Computed values

* Au2GeSb in R-3m, no. 166: DFT (LDA) (remark: doubtful: it includes the strain energy of another functional's geometry) formation energy 0.01 eV/atom
* ZrMoSi in Pnma, no. 62: SevenNet-l3i5 (machine-learned potential) formation energy -0.74 eV/atom
* CaZn2Sn2 in I4/mmm, no. 139: PET-OMAD-S (machine-learned potential) formation energy -0.31 eV/atom
* ordered InAs0.375Sb0.625 in Cm, no. 8: PET-MAD-S 1.6+D3(BJ) (machine-learned potential) formation energy -0.25 eV/atom
* MgTl2SiTe3Se in Cm: AM05 formation energy -0.45 eV/atom
* TiNbSe4 in C2/m, no. 12: r2SCAN-L (remark: doubtful: it includes the strain energy of another functional's geometry) formation energy -0.83 eV/atom
* TaWN in P31m: DFT-HSE06 (remark: doubtful: it includes the strain energy of another functional's geometry) formation energy -0.53 eV/atom
* In4Al2AsSb5 in C2: MACE-MPA-0 (machine-learned potential) formation energy -0.16 eV/atom
* La6In2Al in P-62m, no. 189: DFT-HSE06 (remark: doubtful: it includes the strain energy of another functional's geometry) formation energy -0.40 eV/atom
* BaPd2Ag4 in I4/mmm, no. 139: DFT-HSE06 (remark: doubtful: it includes the strain energy of another functional's geometry) formation energy -0.24 eV/atom
* Pt3GeBi5 in P31m, no. 157: DFT-PBEsol formation energy -0.23 eV/atom
* LaPtPdAl2 in P4/nmm, no. 129: DFT-PBEsol formation energy -0.99 eV/atom
* Pb5SSe2Te2 in C2/m, no. 12: PET-MAD-S 1.6 (machine-learned potential) formation energy -0.61 eV/atom
* Ta3AsP2 in P-6m2, no. 187: DFT (LDA) (remark: doubtful: it includes the strain energy of another functional's geometry) formation energy -0.88 eV/atom
* Ca2LaInS4 in P2/m: DFT-HSE06 formation energy -1.85 eV/atom
* Rh8Ni6SnGe in Cmmm, no. 65: BEEF-vdW (remark: doubtful: it includes the strain energy of another functional's geometry) formation energy -0.05 eV/atom
* Sr2CaGa2P4 in P1: SCAN+rVV10 (remark: doubtful: it includes the strain energy of another functional's geometry) formation energy -1.01 eV/atom
* BeCdSnPbAs4 in I-4: PBEsol+D3 (remark: doubtful: it includes the strain energy of another functional's geometry) formation energy -0.04 eV/atom
* Ti6Ta2Mo in P-3, no. 147: DFT-PBEsol formation energy 0.01 eV/atom
* Sr4Pd8BiSb3 in Fmm2: DFT-PBEsol formation energy -0.70 eV/atom
* IrGaAl4 in I4_1/amd, no. 141: DFT-PBEsol formation energy -0.41 eV/atom
* Cu2CdGeSe2S2 in Fmm2, no. 42: DFT-PBEsol formation energy -0.38 eV/atom
* InSb2Te4 in R-3m, sheet, 1 layer: MACE-MPA-0 (machine-learned potential) (remark: doubtful: it includes the strain energy of another functional's geometry) formation energy -0.20 eV/atom
* Sr5Mg in R32, no. 155: DFT-PBEsol formation energy 0.05 eV/atom